Calculated properties

r²SCAN+U run on Cl6LiRb2V(100) surface (C2/m), Rb termination above Cl, from the bulk band edges finished: electron affinity = 4.31 eV
r2SCAN run on CuDySi(10-10) surface (P6_3/mmc), half a plane of Dy termination above CuSi finished: mean in-plane tensile surface stress = -0.1 N/m
r²SCAN+rVV10 with HSE06 band edges run on ordered In0.5Al0.5Sb (I-42d), Al monovacancy (remark: further charges may be stable) finished: unpaired-spin count for q = +1 = 0.00, unpaired-spin count for q = -2 = 1, unpaired-spin count for q = -3 = 0.00
r²SCAN+rVV10 with HSE06 band edges run on AgVO3·H2O (Pnma), N on O's site, site 4c at 0.12 0.25 0.95 finished: unpaired-spin count for q = +1 = 2, unpaired-spin count for q = 0 = 1, unpaired-spin count for q = -1 = 0.00
r2SCAN run on Rh2O3(II)-type indium(III) oxide finished: E_f = -1.81 eV per atom; vs measured: In2O3 (Ia-3): formation enthalpy -221.3 kcal/mol (298 K)
r²SCAN+rVV10 run on Tb5Sb3 (P63/mcm), (10-11) surface, ending in 2 Tb over Sb and, on the other side, ending in Sb over Tb finished: surface energy averaged over both terminations = 1.27 J/m^2, tensile surface stress averaged over both faces and all in-plane directions = 1.2 N/m
r²SCAN with HSE06 band edges run on AgPSr (P6_3/mmc), H interstitial, in the growth regime where the defect forms most readily (remark: further charges may be stable) finished: ΔHf (EF = E_VBM + Eg/2) = 0.99 eV
HSE06 run on Ca2Mg2As3 (C2/m), (10-1) surface, ending in Mg over CaAs2, from the bulk band edges finished: electron affinity = 2.73 eV
r2SCAN run on Al8Fe4Gd(110) surface (I4/mmm), half a plane of Fe termination above 2 Al finished: surface energy per unit area = 2.00 J/m^2
r2SCAN run on Ba2NiSi3 (P-62m), Ni and Si on each other's sites, charge: 0 finished: ΔE for site exchange of a nearby atom pair = 2.29 eV
r2SCAN run on AlN8Ti7 (Fm-3m), neutral Ti monovacancy, 4b site (0.5, 0.5, 0.5), under Ti-rich conditions finished: energy of formation = 2.34 eV
r²SCAN+U run on La5O12V2(100) surface (C2), 2 La termination above 4 O finished: outward shift δz of outer La atoms with respect to mid-slab = -0.22 Å
r²SCAN+rVV10 run on C16H12CoN6S2 (C2/c), (110) surface, ending in S over H and CH2 finished: outward shift δz of outer S atoms with respect to mid-slab = -0.05 Å
HSE06 run on O6SbScTi(10-12) surface (P-31c), 2 O termination above 2 O and TiSb, from the bulk band edges finished: VBM depth below vacuum = 8.52 eV
r²SCAN+rVV10 run on YO(NO3) (yttrium oxynitrate) (Pcca) finished: layer height h from lowest to highest nucleus = 9.01 Å, bulk layer spacing d = 9.19 Å, shortest interlayer contact distance d_min = 2.74 Å
r²SCAN+rVV10 run on Se9Ti2(10-1) surface (P-1), Se termination above Se and Se, from the bulk band edges finished: electron affinity = 4.61 eV
r²SCAN with HSE06 band edges run on rhombohedral perovskite LAO, Al monovacancy, in the growth regime where the defect forms most readily (remark: further charges may be stable) finished: charge-state +3 formation energy (EF at the VB maximum) = 3.81 eV, charge-state +2 formation energy (EF at the VB maximum) = 4.34 eV, charge-state +1 formation energy (EF at the VB maximum) = 4.75 eV, charge-state 0 formation energy (EF at the VB maximum) = 5.97 eV, charge-state -1 formation energy (EF at the VB maximum) = 7.12 eV, charge-state -2 formation energy (EF at the VB maximum) = 7.87 eV
r2SCAN run on L21 AlCo2Fe, single nickel impurity atom (remark: it replaces Co; with a chemical potential of -0.45 eV for the replaced atom) finished: dissolution energy from the elemental solute = -0.76 eV
r2SCAN run on L21 AlAu2Mn(100) surface, 2 Au termination above MnAl and, on the other side, MnAl termination above 2 Au finished: surface energy averaged over both terminations = 1.39 J/m^2, tensile surface stress averaged over both faces and all in-plane directions = 2.0 N/m
RPA+ on r²SCAN's orbitals run on KF, K migration by the vacancy mechanism, rock-salt, charge -1 finished: energy barrier of the shortest elementary jump (3.76 Å) = 0.77 eV
r²SCAN+rVV10 with HSE06 band edges run on C28H16Cu2FeN12 (P-1), Si-for-N substitution, 2i, frac. coords. 0.12 0.09 0.86, atomic μ fixed by the host's decomposition phases finished: charge-state 0 formation energy (EF at the VB maximum) = 5.34 eV, charge-state -1 formation energy (EF at the VB maximum) = 6.77 eV
r²SCAN+rVV10 run on In2S3 (indium(III) sulfide) (P-3m1) finished: layer exfoliation energy = 16.4 meV/Å^2, exfoliation energy E_exf = 41 meV/atom, E_exf (lower-energy stacking) = 17.2 meV/Å^2, single-layer ionisation potential = 7.24 eV
r²SCAN with HSE06 band edges run on Ba2F4O3W (Cc), F antisite on the O site, on the 4a site, fractional coordinates 0.06, 0.41, 0.18 finished: zero-phonon line (ZPL) for hole capture at q = 0 = 3.89 eV, E_rel (h⁺ capture at q = 0) = 1.12 eV, mean phonon energy ħω for hole capture at q = 0 = 85 meV, lower limit on the Huang–Rhys factor for hole capture by a center of charge 0 = 13.2, classical hole capture barrier from the configuration coordinate diagram (initial charge 0) = 1.71 eV, vertical emission energy for radiative hole capture by the 0 state = 2.77 eV
r2SCAN run on Cu3Al (Pmmn), dilute Fe solute (remark: it replaces Cu) finished: ΔH_soln (at solute saturation) = 0.60 eV, volume change of the host lattice = 1.1 Å³ per solute atom, impurity magnetic moment = 2.7 μB
r2SCAN run on W0.25Mo0.75O3 (P2_1/c), random-alloy phase finished: E_f = -2.13 eV per atom
r2SCAN run on C4RhSc3(110) surface (C2/m), C termination above Sc, C and Rh finished: E_vac − EF = 3.53 eV
r²SCAN+rVV10 run on I2LaSe2 (P-1) finished: layer exfoliation energy = 11.2 meV/Å^2, exfoliation energy E_exf = 67 meV/atom, single-layer ionisation potential = 6.48 eV
HSE06 run on BaCu6Ge2S8 (Pbcm), Sb-for-Ge substitution, Wyckoff position 4c at (0.01, 0.25, 0) (remark: further charges may be stable) finished: ε(+/-) − Ev = 0.98 eV, Ec − ε(+/-) = 1.11 eV
r2SCAN run on BaSi6ON8 (Imm2), (110) surface, ending in half a plane of Ba over N, from the bulk band edges finished: electron affinity = 0.22 eV
r²SCAN+rVV10 run on GeSe1.25S0.75 (Fdd2), random alloy finished: E_f = -0.33 eV per atom
HSE06 run on Al2Cu3GaSe6(11-2) surface (C2), 3 Se termination above 3 Al, 3 Se and Ga2Al, from the bulk band edges finished: electron affinity = 3.99 eV
r2SCAN run on Co4Ge6Mn(001) surface (I-42m), 2 Ge termination above 2 Co finished: mean in-plane tensile surface stress = 2.1 N/m